First-principles data

At the r²SCAN+rVV10 level, Ge-doped m-Hf0.5Zr0.5O2 (P21/c), 6.25 cat% Ge (Hf15Zr15Ge2O64 SQS supercell, one configuration, matched to the polar phase's (001) plane at -1% biaxial strain, own lowest-energy orientation) (remark: not checked against measurements) shows a mean static permittivity (at fixed strain) of 18.5, a static permittivity normal to the film (at fixed strain, with its long axis along the film's normal and its twofold axis in the film's plane) of 15.6, a mean optical permittivity of 4.75, a lowest principal static permittivity (at fixed strain) of 15.4, a middle principal static permittivity (at fixed strain) of 19.8 and a highest principal static permittivity (at fixed strain) of 20.2.

According to r²SCAN+rVV10 with PBEsol's Born charges and ε∞, Y-substituted rutile TiO2 (8-f.u. supercell, 2 Y_Ti, 1 oxygen vacancy) (coherent (101) epitaxy on SnO2, most stable of the configurations tested, P1, ideal rutile setting, single-domain state at 0 K, strain held fixed) (remark: this method missed its lab check; undoped rutile TiO2 comes out much too soft) has a mean static permittivity of 34.8, a static permittivity normal to the film of 39.7, a static permittivity along a of 30.1, a static permittivity along b of 30.1 and a static permittivity along c of 44.3.

According to LDA, perovskite BaZrO3 ((001) film at +3% biaxial strain, space group Ima2, pseudocubic axes a ≤ b, single domain at 0 K and fixed strain) (remark: not checked against measurements; functionals disagree on how polar it is; the cell is polar, so this may be a frozen ferroelectric's response; its symmetry isn't settled) has a mean static permittivity of 186, a static permittivity normal to the film of 36.9, a static permittivity along a of 260, a static permittivity along b of 260 and a static permittivity along c of 36.9.

According to PBEsol, tetragonal Hf0.5Zr0.5O2 (P42/nmc) (Hf16Zr16O64 SQS supercell, one configuration, matched to the polar phase's (011) plane at -3% biaxial strain, own lowest-energy orientation) (remark: the same calculation in r2SCAN+rVV10 missed its lab check; the tetragonal cell is distorted, and is tetragonal only on average) has a mean static permittivity (at fixed strain) of 19.5, a static permittivity normal to the film (at fixed strain, with its fourfold axis at about 45° to the film's normal) of 15.6, a lowest principal static permittivity (at fixed strain) of 14.5, a middle principal static permittivity (at fixed strain) of 20.9 and a highest principal static permittivity (at fixed strain) of 23.1.

According to PBEsol, an anatase cell of 8 TiO2 units with 1 Dy and 1 Ta occupying Ti positions (lowest in energy of the arrangements tried, relaxed to σ_ij = 0, P1 space group, ideal anatase frame with a ≤ b, one domain, fixed-strain response at 0 K) (remark: the same calculation in r2SCAN+rVV10 missed its lab check; functionals disagree on whether it's polar; the cell is polar, so this may be a frozen ferroelectric's response) has a mean static permittivity of 47.3, a static permittivity along a of 58.5, a static permittivity along b of 59.3 and a static permittivity along c of 24.1.

At the r²SCAN+rVV10 level, Ca-substituted polar orthorhombic HfO2 with Ca on 3.12% of cation sites and 1.56% of the O sites vacant to compensate it ((111)-oriented film at -2% biaxial strain, single Hf31CaO63 special quasirandom structure) (remark: not checked against measurements) shows a mean static permittivity (at fixed strain) of 20.0, a static permittivity normal to the film (at fixed strain) of 21.7, a mean optical permittivity of 4.68, a static permittivity along the long axis a (at fixed strain) of 17.8, a static permittivity along b (at fixed strain) of 20.9 and a static permittivity along the polar axis c (at fixed strain) of 21.4.

At the LDA level, titanium-doped HfO2 in the polar Pca2_1 phase, Ti on 6.25% of cation sites ((001)-oriented film at -3% biaxial strain, single Hf30Ti2O64 special quasirandom structure) (remark: not checked against measurements) shows a mean static permittivity (at fixed strain) of 20.6, a static permittivity normal to the film (at fixed strain) of 21.1, a mean optical permittivity of 5.35, a static permittivity along the long axis a (at fixed strain) of 18.5, a static permittivity along b (at fixed strain) of 22.1 and a static permittivity along the polar axis c (at fixed strain) of 21.1.

At the PBEsol level, polar orthorhombic (Pca21) HfO2 with Ce on 12.5% of the cation sites ((111) film at +2% biaxial strain, one quasi-random Hf28Ce4O64 cell) (remark: not checked against measurements) shows a mean static permittivity (at fixed strain) of 27.8, a static permittivity normal to the film (at fixed strain) of 25.6, a mean optical permittivity of 5.49, a static permittivity along the long axis a (at fixed strain) of 23.6, a static permittivity along b (at fixed strain) of 30.2 and a static permittivity along the polar axis c (at fixed strain) of 29.5.

According to r²SCAN+rVV10 with PBEsol's Born charges and ε∞, (Al, F) co-substituted perovskite CaTiO3 (1 Al on Ti sites and 1 F on O sites per 8 formula units) (most favorable arrangement found, cell and ions relaxed, space group P1, pseudo-cubic axes with a ≤ b ≤ c, monodomain fixed-strain response at 0 K) (remark: this method missed its lab check; the cell is polar, so this may be a frozen ferroelectric's response; r2SCAN+rVV10 overestimates undoped CaTiO3's permittivity) has a mean static permittivity of 155, a static permittivity along a of 107, a static permittivity along b of 165 and a static permittivity along c of 193.

At the LDA level, tetragonal (P42/nmc) Hf0.5Zr0.5O2 with Sn on 18.8% of the cation sites (stress-free, one quasi-random Hf13Zr13Sn6O64 cell) (remark: the same calculation in r2SCAN+rVV10 missed its lab check; linear only in small fields; functionals disagree widely) shows a mean static permittivity (at fixed strain) of 65.8, a lowest principal static permittivity (at fixed strain) of 19.3, a middle principal static permittivity (at fixed strain) of 74.8 and a highest principal static permittivity (at fixed strain) of 103.3.

According to LDA, tetragonal (P42/nmc) HfO2 with Ti on 12.5% of the cation sites (clamped to the polar phase's (111) plane at -2% biaxial strain, in its own lowest orientation, one quasi-random Hf28Ti4O64 cell) (remark: the same calculation in r2SCAN+rVV10 missed its lab check; the tetragonal cell is distorted, and is tetragonal only on average; linear only in small fields; functionals disagree widely) has a mean static permittivity (at fixed strain) of 33.2, a static permittivity normal to the film (at fixed strain, with its fourfold axis at about 55° to the film's normal) of 28.4, a lowest principal static permittivity (at fixed strain) of 19.9, a middle principal static permittivity (at fixed strain) of 32.6 and a highest principal static permittivity (at fixed strain) of 47.1.

According to LDA, tetragonal (P42/nmc) Hf0.5Zr0.5O2:Gd with Gd at a cation-site fraction of 18.8% and compensating V_O at an O-site fraction of 4.69% (unstressed, disorder represented by a single Hf13Zr13Gd6O61 quasirandom cell) (remark: the same calculation in r2SCAN+rVV10 missed its lab check; the tetragonal cell is distorted, and is tetragonal only on average; nearer to cubic than to tetragonal) has a mean static permittivity (at fixed strain) of 29.1, a lowest principal static permittivity (at fixed strain) of 26.5, a middle principal static permittivity (at fixed strain) of 28.1 and a highest principal static permittivity (at fixed strain) of 32.9.